First-principles data

[PBEsol+DMFT] La2Cr2CSi2 (I4/mmm), at 4 GPa: computed VBM–CBM gap = 0.00 eV
[r2SCAN] CsRb2MnO4 (I-42m), at 0.5 GPa: magnetic moment = 0.25 Bohr magnetons per atom
[PET-OMAD-S (machine-learned potential)] epsilon-Cu3Sn (Pmmn), -1.2% uniaxial strain along [010]: elastic strain energy = 0.690 meV atom⁻¹, stress along the uniaxial loading direction (positive for tension) = -1.367 GPa
[r2SCAN+rVV10] GePbC2 (P3m1, trigonal), at 2 GPa: volume change = -2.057 %
[PBEsol] KSbF6 (R-3, rhombohedral), constrained to the KUF6 lattice: arithmetic mean of the Voigt and Reuss shear moduli = 2.22 GPa, Young's modulus (Voigt–Reuss–Hill average) = 6.05 GPa, c11 = 14.51 GPa, c12 = 9.70 GPa, c13 = 4.39 GPa
[EV93] CuSnSi2O6 (R-3, rhombohedral): DOS within ~0.4 eV of E_F = 0.266 states/eV per atom
[PBEsol] Bi2O3 (P-421c), -0.5% biaxial strain in the (001) plane: hole effective mass (harmonic mean over directions) = 3.758 mₑ, elastic strain energy = 0.360 meV atom⁻¹, average in-plane normal stress (+ tensile, − compressive) = -0.347 GPa
[r2SCAN+D3(BJ)] C22H24O4 (P-1, triclinic): lowest zone-center optical phonon frequency (negative if imaginary) = 11.41 cm-1
[PET-OMat-S (machine-learned potential)] Mn5CoZn4 (P4/mmm, tetragonal) (remark: doubtful: it relaxed to a cell whose proportions differ from the given one's by over 8%): lowest zone-center optical phonon frequency (negative if imaginary) = 70.86 cm-1
[rev-vdW-DF2] MgGeO2 (I4mm, tetragonal): electron effective mass m* = 0.69 mₑ
[PBEsol] InNiF6 (R-3), spins alternating (10-10) planes: magnetic moment = 0.00 Bohr magnetons per atom
[r2SCAN+rVV10] Sc3O (R-3c, rhombohedral): DOS within ~0.2 eV of E_F = 1.049 states/eV per atom